DFT results

trisilylamine adsorbed on α-quartz SiO2(0001) with 9.7 geminal silanols per nm², coverage 0.70 per nm², intact; r2SCAN+rVV10; deformation energy of the surface: 0.01 eV; molecular deformation energy on adsorption: 0.03 eV; adsorbate-slab interaction energy, excluding deformation energies: -0.53 eV; E_ads,nl (nonlocal dispersion part of the adsorption energy): -0.31 eV